compound; symmetry; system; theory; remark; result
rhombohedral BaTiO3; R3m, #160; point defect Sr_Ti; HSE06; -; "r_min(Sr–O), charge state q = -1 2.29 Å; distance of the Sr atom from the lattice site, charge -1 0.10 Å; r_min(Sr–O), charge state q = -2 2.28 Å; distance of the Sr atom from the lattice site, charge -2 0.13 Å"
orthorhombic perovskite PbZrO3; Pbam, #55; point defect Sr_Pb, at the 4h position with 8 O nearest neighbours, average bond length 2.73 Å; r²SCAN; this charge state isn't settled; "r_min(Sr–O), charge state q = +1 2.55 Å; distance of the Sr atom from the lattice site, charge +1 0.15 Å; r_min(Sr–O), charge state q = -2 2.63 Å; distance of the Sr atom from the lattice site, charge -2 0.16 Å"
ZnInGaO4; R3m, #160; point defect Sr_Ga; HSE06; -; "r_min(Sr–O), charge state q = 0 2.21 Å; distance of the Sr atom from the lattice site, charge 0 0.01 Å; r_min(Sr–O), charge state q = -1 2.24 Å; distance of the Sr atom from the lattice site, charge -1 0.07 Å"
alpha-quartz SiO2; P3221, #154; point defect Sr_Si; DD-RSH-CAM; this charge state isn't settled; "r_min(Sr–O), charge state q = +4 2.38 Å; distance of the Sr atom from the lattice site, charge +4 2.32 Å; r_min(Sr–O), charge state q = +3 2.16 Å; distance of the Sr atom from the lattice site, charge +3 1.92 Å; r_min(Sr–O), charge state q = +1 2.22 Å; distance of the Sr atom from the lattice site, charge +1 1.71 Å"
bixbyite In2O3; Ia-3; Sr on In's site, on the 8a site with 6 O neighbours at a mean 2.18 Å; DD-RSH-CAM; this charge state isn't settled; "r_min(Sr–O), charge state q = 0 2.37 Å; distance of the Sr atom from the lattice site, charge 0 0.09 Å; r_min(Sr–O), charge state q = -1 2.42 Å; distance of the Sr atom from the lattice site, charge -1 0.00 Å"
rutile TiO2; P42/mnm, #136; point defect Sr_Ti; HSE06; -; "r_min(Sr–O), charge state q = 0 2.22 Å; distance of the Sr atom from the lattice site, charge 0 0.50 Å; r_min(Sr–O), charge state q = -1 2.26 Å; distance of the Sr atom from the lattice site, charge -1 0.37 Å; r_min(Sr–O), charge state q = -2 2.25 Å; distance of the Sr atom from the lattice site, charge -2 0.20 Å"
wurtzite ZnO; P63mc, #186; point defect Sr_Zn; DD-RSH-CAM; -; "r_min(Sr–O), charge state q = +2 2.26 Å; distance of the Sr atom from the lattice site, charge +2 0.89 Å; r_min(Sr–O), charge state q = 0 2.27 Å; distance of the Sr atom from the lattice site, charge 0 0.02 Å"
α-Al2O3; R-3c, #167; point defect Sr_Al; HSE06; -; "r_min(Sr–O), charge state q = +1 2.15 Å; distance of the Sr atom from the lattice site, charge +1 0.50 Å; r_min(Sr–O), charge state q = 0 2.13 Å; distance of the Sr atom from the lattice site, charge 0 0.51 Å; r_min(Sr–O), charge state q = -1 2.13 Å; distance of the Sr atom from the lattice site, charge -1 0.48 Å"